| compound | space group | system | functional | result |
|---|---|---|---|---|
| tetragonal Y3CBi (1 0 0) | P4/mbm | 6.9 Å slab | DFT-r2SCAN | density of states N(E) averaged over approximately E_F ± 0.2 eV 0.726 states/eV per atom |
| RhCo | I41/amd | (110) surface, 7.7 Å film | DFT-r2SCAN | density of states N(E) averaged over approximately E_F ± 0.2 eV 0.894 states/eV per atom; degree of spin polarisation around E_F -57.86 %; maximum local spin moment 2.291 μB |
| Mg6PtAg2 | P-3m1 | - | DFT-PBEsol | density of states N(E) averaged over approximately E_F ± 0.2 eV 0.293 states/eV per atom |
| rhombohedral Ni2Cu4Al (11-20) | R3m | 3.8 Å slab | DFT-r2SCAN | density of states N(E) averaged over approximately E_F ± 0.2 eV 0.569 states/eV per atom; maximum local spin moment 0.772 μB |
| monoclinic Ta2Nb9 (0 0 1) | C2/m | 6.2 Å slab | HSEsol | density of states N(E) averaged over approximately E_F ± 0.2 eV 0.728 states/eV per atom |
| tetragonal Hf2Ge (1 0 1) | I4/mcm | 10.2 Å slab | MS-B86bl | density of states N(E) averaged over approximately E_F ± 0.2 eV 0.630 states/eV per atom |
| tetragonal Sr2Ca2Mg (1 1 0) | I4/mmm | 5.9 Å slab | DFT-r2SCAN | density of states N(E) averaged over approximately E_F ± 0.2 eV 1.080 states/eV per atom |
| Au5Cu4Ga2 | C2/m | (100) surface, 8.5 Å film | DFT-HSE06 | density of states N(E) averaged over approximately E_F ± 0.2 eV 0.223 states/eV per atom |